{"formula": "amorphous InGaZnO4", "case": "O atom (bonded to 1 In, 1 Ga and 2 Zn; 3.50 Å from the defect) at an O vacancy holding one H (charge -1; as H on metal; the missing O was bonded to 1 In, 1 Ga and 1 Zn; nearest metals Ga at 1.4 Å, In at 1.7 Å, Zn at 2.2 Å, Zn at 3.3 Å and In at 3.5 Å)", "xc": "LAK on r2SCAN geometries", "remark": "such values missed their lab check; a learned potential made the glass; metals trap two of the electrons, and in HSE06 such forms are almost never as stable as charge +1", "C_Q(¹⁷O) [MHz]": 2.32}
{"formula": "amorphous In-Ga-Zn oxide (In:Ga:Zn = 1:3:2)", "case": "O atom (bonded to 1 In, 1 Ga and 1 Zn at 1.81 to 2.11 Å) (the higher in coupling of 2 such), defect-free, quenched sample 7", "xc": "LAK on r2SCAN geometries", "remark": "such values missed their lab check; a learned potential made the glass", "C_Q(¹⁷O) [MHz]": 5.61}
{"formula": "amorphous In-Ga-Zn oxide (In:Ga:Zn = 1:2:1)", "case": "O atom (bonded to 1 In, 1 Ga and 1 Zn; 3.88 Å from the defect) at interstitial H (charge +1; as a hydroxyl; nearest metals Ga at 2.4 Å, In at 2.6 Å, In at 2.7 Å, In at 2.9 Å and In at 3.0 Å)", "xc": "HSE06 on r2SCAN geometries", "remark": "such values missed their lab check; a learned potential made the glass", "C_Q(¹⁷O) [MHz]": 5.28}
{"formula": "amorphous In-Ga-Zn oxide (In:Ga:Zn = 1:1:2)", "case": "O atom (bonded to 1 In and 2 Zn; 2.67 Å from the defect) at an O vacancy holding two H (charge +2; as one H on metal and a hydroxyl; the missing O was bonded to 2 In and 2 Zn; nearest metals In at 2.0 Å, Zn at 2.5 Å, In at 2.8 Å, Zn at 3.1 Å and Zn at 3.5 Å)", "xc": "LAK on r2SCAN geometries", "remark": "such values missed their lab check; a learned potential made the glass", "C_Q(¹⁷O) [MHz]": 4.61}
{"formula": "Ga2O3 in the amorphous state", "case": "O atom (bonded to 3 Ga at 1.82 to 1.86 Å), quenched structure 3, no defects", "xc": "r2SCAN", "remark": "such values missed their lab check; a learned potential made the glass", "C_Q(¹⁷O) [MHz]": 4.90, "electric-field-gradient (EFG) asymmetry η": 0.58}